Computed values

Q: What does PBEsol give for a (010) slab of CdHg2S2Se [Cmc2_1] (10.9 Å thick layer)?
A: The surface formation energy is 0.24 J/m^2.

Q: What does r2SCAN give for BrCl3CsGeRb [Amm2] (remark: doubtful)?
A: The electron band mass is 0.26 mₑ.

Q: What does r2SCAN give for Ge2Nb2Si4Ta [P1]?
A: The volume is 15.0 Å^3/atom.

Q: What does HSE06 give for a (110) slab of Ni4Pd [I4/m] (12.0 Å thick layer)?
A: The computed band-gap energy is 0.00 eV.

Task: estimate the LDA result for a (100) slab of MgSnZr [P4/nmm] (10.2 Å thick layer).
Answer: density of states N(E) averaged over approximately EF ± 0.2 eV 0.695 states/eV per atom

Task: estimate the optB86b-vdW result for a (010) slab of MoPd5 [Cmmm] (17.4 Å thick layer) (remark: doubtful: it includes the strain energy of another functional's geometry).
Answer: surface formation energy 1.75 J/m^2

Q: What does r2SCAN give for a (100) slab of Pb2Pd [I4/mcm] (6.9 Å thick layer)?
A: The density of states N(E) averaged over approximately EF ± 0.2 eV is 0.349 states/eV per atom.

Task: estimate the HSE06 result for a (010) slab of Al3AsInSb3 [Cm] (4.3 Å thick layer).
Answer: computed minimum vertical band gap 2.251 eV

Task: estimate the r2SCAN result for BiNiO6Sr2 [I4/mmm].
Answer: lattice parameter a 5.656 Å, c-axis lattice parameter 8.006 Å, density 6.988 g/cc, mean nearest-neighbor separation 2.107 Å and mean interatomic distance between strontium and its 12 nearest neighbouring atoms 2.831 Å

Q: What does LDA give for a 2D sheet of Br2NbS2 [C2/m] (3 monolayers)?
A: The computed minimum vertical band gap is 1.470 eV.

Q: What does PET-OMAD-S (machine-learned potential) give for a (11-20) slab of AuCu2InSn4 [P-3m1] (10.8 Å thick layer)?
A: The surface formation energy is 0.68 J/m^2.

Task: estimate the r2SCAN-L result for a neutral Ca vacancy in Ca3NTe [Pm-3m] (40-atom cell).
Answer: density of states N(E) averaged over approximately EF ± 0.4 eV 0.327 states/eV per atom

Task: estimate the PBEsol result for Fe4Pt5Ni4 [I4/m].
Answer: elastic stiffness coefficient c13 190.3 GPa, elastic stiffness coefficient c33 288.5 GPa, elastic stiffness coefficient c44 119.0 GPa, maximum site-projected spin moment 2.899 Bohr magnetons, Voigt-Reuss-Hill Poisson ratio ν_VRH 0.334 and longitudinal wave speed cL in a polycrystal 4.843 km s⁻¹

Q: What does PBEsol give for Y substituting for Pt (YPt) (site 2 of 3) in AlPt3 [P4/mbm] (1 out of 24)?
A: The density of states N(E) averaged over approximately EF ± 0.4 eV is 0.444 states/eV per atom.

Q: What does r2SCAN+SOC give for the (11-20) surface of BaSrPtGe [R3m] (4.4 Å film) (remark: doubtful)?
A: The density of states N(E) averaged over approximately EF ± 0.2 eV is 0.983 states/eV per atom.

Q: What does r2SCAN give for the (110) surface of Y5PdIn4 [P4/mmm] (7.4 Å film)?
A: The E_vac − EF is 3.61 eV.

Q: What does PET-OMat-S (machine-learned potential) give for a (110) slab of Ni3RhSi2 [Pmc2_1] (9.6 Å thick layer)?
A: The surface formation energy is 2.29 J/m^2.

Task: estimate the HSE06 result for Ni substituting for Pd (NiPd) (13-fold site) in BiPd2 [P-62m] (1 out of 18).
Answer: energy of substitution 1.20 eV

Q: What does r2SCAN give for a sheet of NiSe [R-3m] (3 layers)?
A: The E_vac − EF is 4.85 eV.

Task: estimate the r2SCAN result for BaMn2O5Sr [P4/mmm] (remark: not the ground state).
Answer: lattice parameter a 3.911 Å and c-axis lattice parameter 7.795 Å

Q: What does HSE06 give for the (11-20) surface of Sc2SeS [R3m] (5.5 Å film)?
A: The computed band-gap energy is 0.00 eV.

Task: estimate the r2SCAN result for CSSeY4 [Imma].
Answer: enthalpy of formation -1.45 eV per atom

Task: estimate the SevenNet-l3i5 (machine-learned potential) result for a (100) slab of Ge2Y3 [P4/mbm] (3.8 Å thick layer).
Answer: surface formation energy 1.19 J/m^2

Q: What does HSE06 give for a (110) slab of Au2BrCs3 [P4/mmm] (5.9 Å thick layer)?
A: The mean nearest-neighbor separation is 3.662 Å, the separation of the film's two opposite outermost atomic planes is 3.129 Å and the shortest interatomic distance d_min is 3.658 Å.